Formula	System	Method	Remark	Result
2H-AlN	Pt_Al, charge +1, spin 1, about C3v symmetry, nucleus: Al with 4 N at 1.87 to 1.91 Å, 2.99 Å from the atom with the most spin, mean of 3 alike	r²SCAN on HSE06 geometries	the sign means little, as η is near 1	quadrupole coupling eQVzz/h of ²⁷Al -4.54 MHz
theta-Al2O3	Va_Al–H_i center, charge +1, spin 3/2, on the Al site with 4 O at a mean 1.77 Å, about Cs symmetry, nucleus: Al with 6 O at 1.85 to 2.01 Å, 1.91 Å from the atom with the most spin, mean of 2 alike	r²SCAN on HSE06 geometries	-	quadrupole coupling eQVzz/h of ²⁷Al 3.20 MHz; net spin on the atom (in its Voronoi cell) -0.007 electrons